α-cristobalite SiO2(101) with 4.9 single silanols per nm², etch step (*NH)2(*O)SiF + H2O(g) → (*NH)2SiF(OH) + *OH (H2O breaking the Si-O back bond; NH in place of two of the site's O neighbours), 1.63 nm² cell | HSE06-D3(BJ)//r²SCAN+rVV10 (remark: r2SCAN+rVV10 missed its lab check on barriers) | activation energy from the adsorbed state 2.02 eV | barrier height relative to the separated reactants 1.35 eV | energy barrier for the reverse reaction 1.12 eV
otherwise Cl-covered Si(001)-2×1, reaction GeCl2(g) → GeCl2* (addition to dangling bonds; the Ge atom bridges the two sites) at the two atoms of one dimer (bare Ge and bare Ge), 2.36 nm² cell | ωB97M-V//r²SCAN+rVV10 (remark: not checked against measurements; one of the step's bonds has already formed) | E_ads before reaction (negative = bound) -0.77 eV